Computed values

PBE+D3(BJ) run on thortveitite-type cadmium pyroarsenate finished: hole mass (harmonic mean over directions) = 1.635 m_e
PBE run on ordered Hf0.5Zr0.25Ti0.25O2 (P-4m2), under 3 GPa pressure (remark: doubtful: the differences between the cells may be largely numerical noise or rounding) finished: hole mass (harmonic mean over directions) = 1.195 m_e
SCAN run on Se (selenium) (P3121), (0001)-plane biaxial strain: +1.5%, cell clamped out of plane finished: hole mass (harmonic mean over directions) = 0.284 m_e [experiment: unstrained Se (trigonal, P3121): hole mass = 1.4 m_e (density-of-states)]
SCAN run on ordered Mg0.5Zn0.5Se (P3m1) finished: hole mass (harmonic mean over directions) = 0.399 m_e
LDA run on ordered Mo0.5W0.5Te2 (P-6m2) (remark: doubtful) finished: hole mass (harmonic mean over directions) = 1.433 m_e
PBE run on WMoO6 (Fm-3m) (remark: doubtful: the gap is so narrow that the bands may be inverted) finished: hole mass (harmonic mean over directions) = 1.742 m_e
PBEsol run on ordered Al0.5Ga1.5O3 (R3), -1.6% isotropic strain within the (10-10) plane (remark: doubtful) finished: hole mass (harmonic mean over directions) = 1.500 m_e
revPBE run on In2Ga3P4As (Imm2), +1.6% biaxial strain in the (010) plane finished: hole mass (harmonic mean over directions) = 0.134 m_e